DFT results

alpha-Al2O3, zirconium–chlorine defect pair (Zr_Al–Cl_O), charge 0, spin 1, about C1 symmetry, nucleus: O with 3 Al at 1.78 to 1.92 Å and 1 Zr at 2.11 Å, 2.11 Å from the atom with the most spin; PBEsol on HSE06 geometries (remark: the ground state is unsure); ¹⁷O isotropic hyperfine coupling constant: 0.68 MHz; ¹⁷O dipolar hyperfine coupling T (A∥ = a_iso + 2T): 2.53 MHz; Voronoi spin population of the atom: 0.108 electrons
monoclinic HfO2 [P21/c], yttrium–fluorine defect pair (Y_Hf–F_O), charge -1, spin 1/2, on the O site with 3 Hf at a mean 2.08 Å, about C1 symmetry, nucleus: O with 4 Hf at 2.12 to 2.29 Å, 2.12 Å from the atom with the most spin; HSE06; ¹⁷O isotropic hyperfine coupling constant: -4.32 MHz; ¹⁷O dipolar hyperfine coupling T (A∥ = a_iso + 2T): -7.16 MHz; ¹⁷O quadrupole coupling constant: 0.37 MHz; asymmetry parameter of the electric-field-gradient (EFG) tensor: 0.76; Voronoi spin population of the atom: 0.090 electrons; p contribution to the site's PAW-sphere spin magnetisation: 0.022 electrons